When the point defect Re_In in rock salt indium arsenide (space group Fm-3m) (1 out of 16) is calculated with r2SCAN (remark: doubtful), the substitution energy is 1.28 eV.